First-principles data

Formula, Symmetry, Case, Method, Remark, Result
Mn2AsCl, "P4mm, tetragonal", +1.2% biaxial strain in the (001) plane, rev-vdW-DF2, doubtful, DOS near EF (about ±0.4 eV) 0.341 states/eV per atom
RbGaCuN2, "P-4m2, tetragonal", +3% uniaxial strain along [001], DFT-LDA, -, lattice parameter a 3.627 Å; c 6.349 Å; ρ_calc 4.906 g/cm^3; nearest-neighbor distance averaged over all atoms 2.189 Å; shortest center-to-vertex distance in the Ga coordination polyhedron 1.996 Å; longest center-to-vertex distance in the Ga coordination polyhedron 1.996 Å